Computed values

1. alpha-quartz silicon dioxide (No. 154), (Li_i + V_Si) complex, charge -2, spin 1/2, about C1 symmetry: PBEsol on HSE06 geometries (remark: HSE06, which gave the structure, may spread the hole too far) spin population summed over all Li atoms 0.00 electrons, spin population summed over all O atoms 0.98 electrons, spin population summed over all Si atoms 0.02 electrons
2. diamond cubic Si (Fd-3m), vacancy of Si next to interstitial Li, charge +1, spin 1, about Cs symmetry: hybrid DFT (HSE06) spin population summed over all Li atoms 0.32 electrons, spin population summed over all Si atoms 1.68 electrons